Calculated properties

Fe3Si(100)/NaYS2(10-14); r2SCAN+rVV10; shortest distance across 2.45 Å; interface dipole 0.647 eV
cubic C(110)/trigonal GeO2(01-11), fit 2; r2SCAN+rVV10; shortest distance across 1.40 Å
HfB2(10-11)/RuB2(100); r2SCAN+rVV10; work of separation 3.81 J/m²; shortest distance across 1.81 Å; contact potential -0.796 eV
P-3m1 PtTe2(0001) on Fm-3m SrF2(111); r2SCAN+rVV10 (remark: this method failed a lab check: work of separation); work of separation 0.307 J/m²
Y2CuAl3 (Cm, monoclinic); r2SCAN; net magnetic moment 0.09 μB/atom
hexagonal BN(0001)/Si(111) heterostructure, fit 2; r2SCAN+rVV10 with HSE06 band edges; valence offset (film less substrate) -1.91 eV; conduction offset (film less substrate) 2.49 eV
FeAl6(001)/Mg(0001); r2SCAN+rVV10; work of separation 1.48 J/m²; shortest distance across 2.65 Å; contact potential 0.597 eV
TmN(100)/trigonal SiO2(01-11); r2SCAN+rVV10; work of separation 1.69 J/m²; shortest distance across 1.71 Å; interface dipole -1.67 eV
V3S(110)/ZnSiAs2(110); r2SCAN+rVV10 (remark: this method failed a lab check: work of separation); work of separation 2.03 J/m²
Au on a ZnS(001) substrate; r2SCAN; interface energy 0.952 J/m²
LaOBr/WSe2 heterobilayer; r2SCAN+rVV10; binding energy 12.8 meV/Å²; spacing 3.54 Å; interface dipole -0.0681 eV
PrScO3(100)/Si3Ge(112) [diamond structure (110)]; r2SCAN+rVV10; work of separation 1.92 J/m²; shortest distance across 1.73 Å; interface dipole -1.76 eV
Pt(111)/NbGe2(0001); r2SCAN+rVV10; work of separation 4.57 J/m²; shortest distance across 2.43 Å; contact potential 1.45 eV
BeTe(110)/Ba2ZnO3(001) heterostructure, fit 2; r2SCAN+rVV10 with HSE06 band edges; valence offset (film less substrate) 2.19 eV; conduction offset (film less substrate) 0.106 eV
YNiSb(110)/hexagonal MoTe2(0001); r2SCAN+rVV10; work of separation 0.758 J/m²; shortest distance across 2.51 Å; interface dipole -0.573 eV
ZrCl2(0001)/BaS(100); r2SCAN+rVV10; work of separation 0.262 J/m²; shortest distance across 3.48 Å; interface dipole -0.0262 eV
Cs2PtCl6(111)/InN(0001)A heterostructure; r2SCAN+rVV10 with HSE06 band edges; valence offset (film less substrate) -0.288 eV; conduction offset (film less substrate) 2.18 eV
amorphous Sc0.6Hf0.4O1.46N0.16 on top of 4H-SiC; r2SCAN (remark: a learned potential made the glass); insulator density 6.16 g/cm³; insulator's optical permittivity 4.44
TaNi2(001)/cubic TaN(100); r2SCAN+rVV10; work of separation 3.46 J/m²; shortest distance across 1.98 Å; contact potential 2.10 eV
amorphous Ga0.6Si0.4O1.03N0.44 on top of GaN; dielectric-dependent PBE0 (remark: a learned potential made the glass); computed insulator gap 4.83 eV
R-3m CuInO2(01-12) on R-3m CuRhO2(10-14); r2SCAN+rVV10; work of separation 1.04 J/m²; shortest distance across 1.83 Å; interface dipole -1.11 eV
monolayer WSi2N4 on Pb(111); r2SCAN+rVV10 with HSE06 band edges (remark: this method failed a lab check: a barrier's change between two contacts, against spectra); electron barrier 0.648 eV; hole barrier 2.05 eV
KNdTe2(0001)/InP(111)B, fit 2; r2SCAN+rVV10; work of separation 0.686 J/m²; shortest distance across 2.83 Å; interface dipole -2.54 eV
Fm-3m PbTe(100) on P42/mnm MgF2(100); r2SCAN+rVV10; work of separation 0.380 J/m²; shortest distance across 2.70 Å; interface dipole -0.459 eV
Pa(110)/Cu(111), fit 2; r2SCAN+rVV10; work of separation 3.22 J/m²; shortest distance across 2.72 Å; contact potential -1.45 eV
Hf3Pt on amorphous HfO2; r2SCAN (remark: a learned potential made the glass; this method failed a lab check: effective work function on HfO₂); effective work function 3.40 eV
Im-3m Na(100) on Pnma SrCaSi(001), fit 3; r2SCAN+rVV10; shortest distance across 2.93 Å; interface dipole 0.582 eV
SrCa (P-6m2); r2SCAN; density 2.12 g/cm³; cohesive energy 1.90 eV/atom
Cmc21 K2S3(010) on P63mc CdSe(11-20); r2SCAN+rVV10; work of separation 0.484 J/m²; shortest distance across 2.59 Å; interface dipole -2.14 eV
Fm-3m NdSe(100) on I-42d CdSiAs2(101); r2SCAN+rVV10 with HSE06 band edges (remark: this method failed a lab check: a barrier's change between two metals on one substrate; 4f levels left out); electron barrier 0.815 eV; hole barrier 0.639 eV
RbTmO2(10-14)/tetragonal GeO2(110) heterostructure; r2SCAN+rVV10 with HSE06 band edges (remark: 4f levels left out); valence offset (film less substrate) 0.860 eV; conduction offset (film less substrate) 2.23 eV
α-W(100)/MgSe2(100); r2SCAN+rVV10 (remark: this method failed a lab check: work of separation); work of separation 2.90 J/m²